Calculated properties

- hydroxylated monoclinic ZrO2 (-111) facet with 4.5 μ-OH groups per nm², surface Zr atom (bonded to 6 O, and to N of the adsorbate; 1.5 Å below the adsorbate-free surface's top heavy atom) beside the adsorbed product of the step O-Hf(NMe2)3* + H2O → O-Hf(NMe2)2(OH)* + HNMe2 (earlier: Hf(NMe2)4 binds at O-H and loses NMe2 as HNMe2), adsorbate coverage of 0.75 per nm²: HSE06 ΔSCF on r²SCAN+rVV10 geometries (remark: its lab check passed, but had no case like this; the product may have lower forms; less sure for a transition metal in a compound) core-level Zr 3d5/2 binding-energy shift (relative to the substrate's own line) -0.06 eV
- am-Ta2O5 with a surface OH concentration of 4.7 per nm², Zr atom (in C6H18N3Zr; bonded to 3 N, and to 2 O of the surface) of the adsorbed product of the step O-H* + Zr(NMe2)4 → O-Zr(NMe2)3* + HNMe2, adsorbate coverage of 0.79 per nm²: HSE06 ΔSCF on r²SCAN+rVV10 geometries (remark: not checked against measurements; one small patch, and a learned potential made the glass; the surface is metastable, as it has a lower form; the product may have lower forms; less sure for a transition metal in a compound) core-level Zr 3d5/2 binding-energy shift (relative to Zr bonded to 4 N in gaseous Zr(NMe2)4) 0.13 eV
- bare, unpassivated (100) TiN, Zr atom (in C6H18N3Zr; bonded to 3 N, and to N of the surface) of the adsorbed product of the step Zr(NMe2)4 → Zr(NMe2)3* + NMe2*, adsorbate coverage of 0.86 per nm²: PBEsol ΔSCF on r²SCAN+rVV10 geometries (remark: not checked against measurements; the program warned about the relaxation's electronic state; the product may have lower forms; less sure for a transition metal in a compound) core-level Zr 3d5/2 binding-energy shift (relative to Zr bonded to 4 N in gaseous Zr(NMe2)4, after adding the adsorbate-free surface's work function) -2.14 eV